First-principles data

MnFe2Co(110) surface (space group P4mm, no. 99), 7.9 Å thick by PBEsol => work function Φ 4.88 eV
W4Re(0001) surface (space group R-3m, no. 166), 4.5 Å thick by PBEsol => DOS within ~0.2 eV of E_F 1.095 states/eV per atom